Computed values

crystal, space group, functional, result
EuGeN2, I-42d, r2SCAN, μ_Eu 6.73 Bohr magnetons; μ_N -0.04 Bohr magnetons
KPu2S6, Immm, r2SCAN, μ_Pu 4.42 Bohr magnetons
CuF6KNa, P312, r2SCAN, μ_Cu 0.53 Bohr magnetons
IrSi64, P-43m, r2SCAN, μ_Ir 0.29 Bohr magnetons
AgPd2Rh, R-3m, r2SCAN, μ_Rh 1.18 Bohr magnetons; μ_Pd 0.33 Bohr magnetons
Ni3Si2Y, P6/mmm, r2SCAN, μ_Y 0.04 Bohr magnetons; μ_Ni 0.24 Bohr magnetons
A15 AuTa3, -, r2SCAN, μ_Ta 0.07 Bohr magnetons
GaOSc3, P63/mmc, r2SCAN, μ_Sc 0.20 Bohr magnetons; μ_Ga -0.07 Bohr magnetons
CrCu2Se4Tl2, C2/m, r2SCAN, μ_Cu -0.04 Bohr magnetons; μ_Cr 2.99 Bohr magnetons
CoNi5, C2/m, r2SCAN, μ_Co 1.99 Bohr magnetons
ScTe, P-6m2, r2SCAN+rVV10, μ_Sc 0.46 Bohr magnetons
HfTi4Bi4, I4/m, r2SCAN, μ_Hf 0.34 Bohr magnetons; μ_Ti 0.88 Bohr magnetons; μ_Bi -0.06 Bohr magnetons